{"compound": "In2Ir", "space_group": "Fddd, #70", "system": "uniaxial strain ∥ [100]: -0.75%", "method": "HSE", "DOS near EF (about ±0.4 eV) [states/eV per atom]": 0.395, "strain-induced change in total energy [meV atom⁻¹]": 0.532, "uniaxial stress σ (positive in tension) [GPa]": -1.070}
{"compound": "H7SrTa", "space_group": "P21/m, #11", "method": "r²SCAN", "formation energy from the elements [eV atom⁻¹]": -0.23}
{"compound": "ordered Hf0.2Ti0.8C", "space_group": "R-3m, #166", "system": "+3% uniaxial deformation along [11-20], cell otherwise fixed", "method": "r²SCAN", "DOS near EF (about ±0.2 eV) [states/eV per atom]": 0.135, "strain-induced change in total energy [meV atom⁻¹]": 14.36, "uniaxial stress σ (positive in tension) [GPa]": 14.06}
{"compound": "Co3Fe3Hf4Mn2", "space_group": "C2/m, #12", "method": "HSE", "remark": "doubtful: it includes the strain energy of another functional's geometry", "formation energy from the elements [eV atom⁻¹]": -0.01}
{"compound": "La3Cu3Bi4", "space_group": "I-43d", "system": "+2% uniaxial strain along [110]", "method": "GGA-PBEsol", "V/N [A^3/atom]": 24.9}
{"compound": "AlPt2", "space_group": "P63/mmc, #194", "method": "optB88-vdW", "DOS near EF (about ±0.2 eV) [states/eV per atom]": 0.301}
{"compound": "C6VZr5", "space_group": "C2/m, #12", "method": "SevenNet-0 (machine-learned potential)", "bulk elastic modulus [GPa]": 252}
{"compound": "SbIn3O6", "space_group": "P21/m", "method": "r²SCAN", "hole effective mass (harmonic mean over directions) [m_e]": 1.938}
{"compound": "B3CFeMn3", "space_group": "Pm, #6", "method": "PET-OMat-S (machine-learned potential)", "V/N [A^3/atom]": 8.1}
{"compound": "CoMoRu3Ti3", "space_group": "P4mm, #99", "system": "under biaxial strain of +3% in the (100) plane", "method": "HSEsol", "remark": "doubtful", "V/N [A^3/atom]": 14.4}
{"compound": "HfPtSi", "space_group": "P-62m, #189", "method": "GGA-PBEsol", "C44 [GPa]": 105.5, "ν_VRH": 0.307, "polycrystalline P-wave velocity [km s⁻¹]": 4.823, "vt (polycrystal) [km s⁻¹]": 2.545, "ΘD (elastic) [K]": 337.4}
{"compound": "Au3Cr", "space_group": "Pm-3m, #221", "system": "under biaxial strain of +2% in the (001) plane", "method": "r²SCAN", "V/N [A^3/atom]": 17.3}